## zircon-type HfSiO₄, tin incorporated on the hafnium sublattice, charge -1, spin 1/2, about D2d symmetry, nucleus: Sn with 8 O at 2.20 to 2.40 Å, part of the defect and with the most spin
DD-PBE0 on HSE06 geometries results
remark: this charge is never the stable one
spin-up minus spin-down electron count in the atom's Voronoi cell: 0.453 electrons

## 4H-SiC (P63mc), Mg on Si's site next to S on C's site, 4H polytype, charge +1, spin 1/2, on the quasi-cubic site of C and the quasi-cubic site of Si, about C1 symmetry, nucleus: Si with 4 C at 1.87 to 1.91 Å, 1.87 Å from the atom with the most spin
DFT-HSE06 results
spin-up minus spin-down electron count in the atom's Voronoi cell: 0.003 electrons
s-projected spin magnetization within the atom's PAW sphere: -0.003 electrons
integrated p spin density inside the atomic PAW sphere: -0.007 electrons
d contribution to the site's PAW-sphere spin magnetisation: 0.010 electrons